Simulation summary

| Crystal | Symmetry | Theory | Formation energy [eV per atom] |
|---|---|---|---|
| monoclinic Fe2Zr3Hf2 | C2/m | DFT (r2SCAN) | 0.00 |
| tetragonal Cu2LaNaF8 | I422 | r2SCAN+U | -2.94 |
| orthorhombic Rh2Cr | Cmcm | DFT (r2SCAN) | -0.11 |
| triclinic VInTl2F6 | P-1 | r2SCAN+U | -2.43 |